The (110) facet of tetragonal LaTa2Fe3 in P4/mmm (6.4 Å thick) was studied in DFT (r2SCAN), where its net magnetic moment equals 0.69 μB per atom.
Ga19Sn2P15Sb6 in Cm (middle pair) was studied in DFT (PBEsol), where its calculated gap between filled and empty levels equals 0.000 eV.